Q: What does DFT (PBEsol) give for B2 AuZn (space group Pm-3m) (under an applied pressure of 5 GPa)?
A: The electronic DOS in a window of about ±0.2 eV centered on the Fermi energy is 0.228 states/eV per atom, the mean magnitude of the group velocity on the Fermi surface is 15.30 10⁵ m/s and the melting temperature Tm is 1026 K.
As measured, AuZn (Pm-3m) at ambient pressure has a melting point of 760 °C.

Q: What does DFT (PBE) give for CoFeNi2 (space group P4mm) (+2% axial strain in the [001] direction)?
A: The electronic DOS in a window of about ±0.2 eV centered on the Fermi energy is 0.997 states/eV per atom, the mean magnitude of the group velocity on the Fermi surface is 2.893 10⁵ m/s, the electron spin polarization in an energy window around EF is -64.78 %, the max. atomic spin moment ms is 2.619 μB, the strain energy Es is 2.176 meV atom⁻¹ and the uniaxial tensile stress (negative in compression) is 3.375 GPa.

Task: estimate the PBE+D3(BJ) result for ZrPtSe2Te2 (space group P2/m).
Answer: electronic DOS in a window of about ±0.2 eV centered on the Fermi energy 0.323 states/eV per atom

Q: What does DFT (PBE) give for EuCo2Si2 (space group I4/mmm) (-3% (001) biaxial strain) (remark: doubtful)?
A: The electronic DOS in a window of about ±0.2 eV centered on the Fermi energy is 0.923 states/eV per atom and the electron spin polarization in an energy window around EF is 50.71 %.

Task: estimate the DFT (r2SCAN) result for TiZrCN (space group P4/mmm) (+3% axial strain in the [100] direction).
Answer: electronic DOS in a window of about ±0.2 eV centered on the Fermi energy 0.322 states/eV per atom, mean magnitude of the group velocity on the Fermi surface 6.318 10⁵ m/s, strain energy Es 12.32 meV atom⁻¹ and uniaxial tensile stress (negative in compression) 11.64 GPa

Q: What does DFT (PBEsol) give for B2 TiCo (space group Pm-3m) (remark: doubtful)?
A: The electronic DOS in a window of about ±0.2 eV centered on the Fermi energy is 1.383 states/eV per atom and the mean magnitude of the group velocity on the Fermi surface is 3.135 10⁵ m/s.

Q: What does DFT (PBEsol) give for SrCuZnGe2 (space group I-4m2) (+1.5% biaxial strain parallel to (001), zero out-of-plane strain)?
A: The electronic DOS in a window of about ±0.2 eV centered on the Fermi energy is 0.247 states/eV per atom and the strain energy Es is 3.147 meV atom⁻¹.

Task: estimate the revPBE result for ordered TiSi0.5Ge0.5 (space group C2/m) (+1% (001) biaxial strain).
Answer: electronic DOS in a window of about ±0.2 eV centered on the Fermi energy 0.593 states/eV per atom

Task: estimate the PBEsol+SOC result for ordered Sn0.25Ge0.75 (space group P-4m2) (remark: doubtful).
Answer: electronic DOS in a window of about ±0.2 eV centered on the Fermi energy 0.059 states/eV per atom

Task: estimate the DFT (PBEsol) result for ordered Zr2In0.5Al0.5N (space group P-6m2) (-1% (0001) biaxial strain).
Answer: electronic DOS in a window of about ±0.2 eV centered on the Fermi energy 0.382 states/eV per atom, strain energy Es 2.770 meV atom⁻¹ and mean biaxial stress (tension positive) -2.701 GPa

Q: What does DFT (LDA) give for ordered NiGe0.5Si0.5 (space group P2_1) (+1.2% (001) biaxial strain)?
A: The electronic DOS in a window of about ±0.2 eV centered on the Fermi energy is 0.367 states/eV per atom.

Q: What does DFT (r2SCAN) give for Nb2CN (space group P4/mmm) (strained +4.5% in shear between [001] and [110]) (remark: doubtful: the differences between the cells may be largely numerical noise or rounding)?
A: The electronic DOS in a window of about ±0.2 eV centered on the Fermi energy is 0.434 states/eV per atom.

Q: What does LAK give for TiSi (titanium monosilicide) (space group Cmmm)?
A: The electronic DOS in a window of about ±0.2 eV centered on the Fermi energy is 0.517 states/eV per atom and the mean magnitude of the group velocity on the Fermi surface is 4.772 10⁵ m/s.

Task: estimate the PW91 result for Ti2AlN (space group P6_3/mmc) (-2.4% biaxial strain parallel to (0001), zero out-of-plane strain).
Answer: electronic DOS in a window of about ±0.2 eV centered on the Fermi energy 0.455 states/eV per atom

Task: estimate the DFT (r2SCAN) result for TaWS2Se2 (space group P3m1) (+0.75% biaxial strain in the (0001) plane) (remark: doubtful: the average over energy may be far from the value at the Fermi level itself, and can even change the other way).
Answer: electronic DOS in a window of about ±0.2 eV centered on the Fermi energy 0.422 states/eV per atom

Q: What does optB88-vdW give for SnWTe4 (space group P-6m2)?
A: The electronic DOS in a window of about ±0.2 eV centered on the Fermi energy is 0.430 states/eV per atom.